A (111) slab of K2WCl6 in Fm-3m, cubic (thickness t = 5.8 Å) was studied in PBE, where its surface formation energy equals 0.06 J m-2.

Within r2SCAN, the (111) surface of C in Fd-3m (10.3 Å film, hydrogen-capped) is found to have an E_surf with the bulk solid and H2 molecules as reference states of -0.950 J m-2.

Within PBE, Au3CuBi2In2Sn in P3m1, trigonal (remark: doubtful: the cell and its end members may not have kept one structure) is found to have an Au3Bi3In2Sn–Au3Cu3In2Sn mixing energy (P3m1 endmembers as reference) of 8.845 meV per atom.

The (11-20) surface of FeMo2 in P-3m1 (8.7 Å film) was studied in PBEsol, where its electronic DOS in a window of about ±0.2 eV centered on the Fermi energy equals 0.932 states/eV per atom, its spin polarisation near the Fermi level equals -4.16 % and its largest single-site spin moment (m_max) equals 2.435 μ_B.

Within PBE, InGaAlP3 in P3m1, trigonal is found to have a bulk elastic modulus of 72 GPa.

The (110) surface of Heusler MnCo2Sb in Fm-3m (4.2 Å film) was studied in PBEsol, where its nearest-neighbor distance averaged over all atoms equals 2.432 Å, its slab thickness between the outermost nuclei equals 2.524 Å and its shortest interatomic contact equals 2.388 Å.

Within SevenNet-0 (machine-learned potential), Nb3SbO10 in Cm, monoclinic is found to have an isotropic shear modulus μ (Hill approximation) of 28.18 GPa, a polycrystalline Young's modulus (Hill) of 76.53 GPa, a maximum zone-centre vibrational frequency of the computational cell of 894.0 1/cm, a Sb2O5–Nb2O5 mixing energy (Cmcm endmembers as reference) of 13.74 meV per atom, a polycrystalline Poisson's ratio ν (Hill average) of 0.358 and a polycrystalline longitudinal sound velocity of 5.332 km/s.

Within r2SCAN, the (11-20) surface of In5N2P3 in R3m (3.9 Å film) is found to have an electron affinity of 3.77 eV.

Fe5Ni2 in C2/m, monoclinic was studied in MACE-MPA-0 (machine-learned potential), where its bulk elastic modulus equals 138 GPa.

Within r2SCAN+rVV10, a (0001)-cut slab of RhPd2 (≈14-Å-thick layer, film plane {111} in the underlying cubic frame, outermost Pd exchanged for Cu) is found to have a net magnetization of 0.45 μ_B/atom.

In experiments on GaN (P63mc), the work function is 4.1 eV. A (11-20) slab of GaN in R-3m, rhombohedral (thickness t = 7.9 Å) was studied in LDA, where its vacuum work function equals 4.84 eV.

Within PBE, the (100) surface of VWMoSi6 in Fmm2 (9.1 Å film) is found to have a surface formation energy of 2.16 J m-2.